Task: estimate the HSE06 result for Ti_Si–P_C in 4H-SiC [P63mc] (4H polytype, charge 0, spin 1/2, on the quasi-cubic site of C and the quasi-cubic site of Si, about Cs symmetry, nucleus: C with 3 Si at 1.83 to 1.84 Å and 1 Ti at 2.04 Å, 2.04 Å from the atom with the most spin, mean of 2 alike) (remark: not fully relaxed).
Answer: ¹³C isotropic hyperfine parameter a_iso -7.64 MHz, dipolar part of the ¹³C hyperfine interaction, (A∥ − A_iso)/2 2.36 MHz, net unpaired spin inside the atomic Voronoi polyhedron 0.026 electrons, PAW-sphere s spin population of the atom -0.001 electrons and N_p↑ − N_p↓ in the atom's PAW sphere 0.004 electrons